Computed values

DFT (PBEsol) predicts that Mo₅W₃ in #123 (at the lattice parameters of Ta₅W₃) has a ρ(300 K) of 8.2 μΩ-cm.

DFT (PBEsol) predicts that SrSnF6 in P312 (+3.6% shear strain between [11-20] and [1-100]) has a total (electronic + ionic) dielectric constant of 6.0.

r²SCAN+SOC gives CsCl-type cobalt monosilicide a maximum spin magnetic moment on a single atom of 0.940 μB and a largest single-atom μ_orb (magnitude) of 0.017 μB.

PET-OMAD-S+D3(BJ) (machine-learned potential) gives Ba₂HfSe₄ in #139 (biaxially strained by +1.5% in the (001) plane) a volume of 29.8 Å³ per atom.

r2SCAN meta-GGA gives Sr₂AlIn₃ in #8 a N(E) within ~0.2 eV of EF of 0.288 states/eV per atom, an intraband plasma frequency ωp (isotropic average) of 2.721 eV and a mean ρ0 × λ over crystal directions of 40.10 10⁻¹⁶ Ω m².

DFT (PBEsol) gives CsO in Cmce (+1.5% uniaxial strain along [010]) a lowest zone-center optical phonon frequency (negative if imaginary) of 35.08 cm^-1, a mean clamped-ion dielectric constant of 3.377 and a long-wavelength index of refraction (isotropic average) of 1.838.

DFT (PBEsol) predicts that Ag₂CuNbTe₄ in #111 has a lowest zone-center optical phonon frequency (negative if imaginary) of 42.48 cm^-1, a mean clamped-ion dielectric constant of 8.896, a mean κ_lat (T = 300 K) of 3.634 W m-1 K-1, a lattice contribution to the thermal conductivity normal to the c axis at 300 K of 3.295 W m-1 K-1, a lattice thermal conductivity κL along c at 300 K of 4.310 W m-1 K-1 and an orientation-averaged phonon thermal conductivity at 300 K for isotopically pure material of 3.668 W m-1 K-1.

DFT (PBEsol) predicts that Mg2LiInSe4 in Cm (remark: doubtful) has a total (electronic + ionic) dielectric constant of 8.7.

r²SCAN+SOC gives A15 Ta₃Au a N(E) within ~0.2 eV of EF of 1.288 states/eV per atom.

HSE06 hybrid DFT gives LiLa2NbO6 in R3 a theoretical lowest direct band-gap energy E_dir of 5.236 eV.

SCAN+rVV10 predicts that AuBO₂ in #122 has a heat of formation of -1.23 eV/atom.

DFT (PBEsol) predicts that CoPtSi in F-43m (on the lattice of IrPtSi) has a total magnetic moment per atom of 0.00 μ_B/atom.

PET-MAD-S 1.6 (machine-learned potential) gives strontium trisulfide (SrS₃) in #7 a Debye temperature derived from elastic moduli of 234.4 K.

rMS-RPBEl gives Mg₄PdSn in #97 a heat of formation of -0.32 eV/atom.

DFT (PBEsol) gives PtS-type platinum(II) oxide a bulk modulus B0 of 215 GPa.

DFT-LDA predicts that Sr₄BaS₅ in #139 has a heat of formation of -2.29 eV/atom.